Calculated properties

crystal  symmetry  case  theory  remark  result
V5MoMn4  P4/mmm  -  PET-OMat-S (machine-learned potential)  -  ΔEf -0.24 eV atom⁻¹
AgCo2GaF8  Cmmm  point defect H_i^{0}, 24-atom host supercell  LAK  not the ground state  cell spin magnetic moment 11.07 Bohr magnetons; largest single-site spin moment (m_max) 2.601 Bohr magnetons
Mg5ZnIn2  C2/m  point defect Zn_Mg^{0} (next to 8 Mg and 4 Zn), 32-atom host supercell  LDA  -  N(E) within ~0.4 eV of EF 0.369 states/eV per atom
Ag8Sn3  C2/m  (100) surface, 4.5 Å film  optB88-vdW  doubtful: it includes the strain energy of another functional's geometry  surface energy σ 0.83 J/m^2
trigonal BaSi2  P-3m1  neutral C interstitial, 27-atom cell  AM05  -  N(E) within ~0.4 eV of EF 0.378 states/eV per atom
(001)-oriented scheelite-type cesium pertechnetate surface  -  10.4 Å slab  PBEsol  -  surface energy σ 0.11 J/m^2
GeSi6  R-3m  point defect Al_Ge, substituted fraction x = 1/8  TPSS  doubtful  cell spin magnetic moment 0.481 Bohr magnetons; largest single-site spin moment (m_max) 0.033 Bohr magnetons
(100)-oriented TiSnSb surface  Fddd  8.2 Å slab  LDA  -  electron work function 4.42 eV
(001)-oriented Pd2Ni surface  I4/mmm  16.3 Å slab  HSE06  -  calculated VBM–CBM gap 0.00 eV
Cd4ZnSSe4  R3m  -  r²SCAN+D3(BJ)  doubtful: it includes the strain energy of another functional's geometry  ΔEf -0.76 eV atom⁻¹
(100)-oriented Ga5As3Sb2 surface  I-4m2  4.1 Å slab  r²SCAN  -  surface energy σ 0.50 J/m^2
LuYO4  -  (010) thin film, roughly 7 angstroms thick, using the ordered phase's crystallographic axes  r²SCAN  -  ionization energy 4.44 eV